compound & symmetry & functional & result \\
\hline
MnB4 & P42/nmc & r2SCAN, with independent particles & film's extinction coefficient k at 365 nm 2.02; film's refractive index n at 365 nm 4.67 \\
K2PbTeCl2 & I4/mmm & r2SCAN+rVV10 & density 4.12 g/cm³; cohesive energy 3.27 eV/atom \\